Computed values

At the rev-vdW-DF2 level, a two-dimensional structure of SnBiSbTe4 (bilayer, parallel stacking, Te above subsurface Te) shows a theoretical Eg^dir of 0.440 eV.
According to PBEsol+D3, a two-dimensional structure of BiSbSeTe2 (2L, θ = 180°, Te atop Sb) has a theoretical Eg^dir of 0.549 eV.
According to PBE+D3(BJ), a sheet of CdI2 (two layers, parallel, I over a deeper I) has a theoretical Eg^dir of 2.546 eV.
At the HSEsol level, a sheet of InGaSe2 (two layers, turned 180°, Se over a hollow) shows a theoretical Eg^dir of 1.768 eV.
According to HSE06 hybrid DFT, a sheet of MoSe2 (two layers, turned 180°, Se over a hollow) has a theoretical Eg^dir of 2.098 eV.
According to DFT-LDA, a two-dimensional structure of CdF2 (2L, θ = 180°, F atop Cd) has a theoretical Eg^dir of 2.975 eV.
According to BLYP+D3(BJ), a two-dimensional structure of In2SeS has a theoretical Eg^dir of 1.651 eV.
According to revPBE+D3(BJ), a two-dimensional structure of Bi2SeTe2 has a theoretical Eg^dir of 1.357 eV.